compound	space group	case	functional	mean atomic volume [Å^3/atom]
Al2TaNbO8	Cm	uniaxially strained by -4.5% along [010]	SevenNet-l3i5 (machine-learned potential)	11.9
RhPtO4	Cmmm	uniaxially strained by +0.75% along [010]	GGA-PBEsol	10.6